Compound  Space group  System  Theory  Result
Sr2NiCu  -  (10-10) film, about 7 Å thick (on the ordered crystal's own axes)  hybrid DFT (HSE06)  theoretical band gap Eg 0.0 eV
PtPd4InGe  No. 123  neutral Pd_Ge center, 28-atom cell, from the pure elements  DFT (r2SCAN)  defect formation enthalpy ΔHf 3.5 eV
Ba2Ga3Si  No. 69  -  optB88-vdW  near-Fermi-level density of states (DOS, window half-width ≈ 0.4 eV) 0.491 states/eV per atom
BaMg5Ga2(0 1 0) slab  No. 71  12.2 Å film  optB88-vdW  work function Φ 3.4 eV